crystal	space group	case	method	remark	formation energy [eV]
Ge10Si5C	Pm, #6	neutral Ge vacancy (site 6 of 10), 64-atom host supercell, chemical potentials taken from the elemental phases	DFT-r2SCAN	-	2.25
ordered In0.75Al0.25N	Pmn21, #31	neutral N vacancy (site 2 of 4), 32-atom host supercell, chemical potentials taken from the elemental phases	DFT-PBEsol	-	2.24
MnSnSb2O8	Cmmm, #65	neutral Sb vacancy, 24-atom host supercell, chemical potentials taken from the elemental phases	DFT-PBEsol	not the ground state	4.77
Hf3Zr3VBi2	P31m, #157	neutral Zr antisite on the Bi site, 27-atom host supercell, chemical potentials taken from the elemental phases	DFT-HSE06	doubtful: it includes the strain energy of another functional's geometry	2.64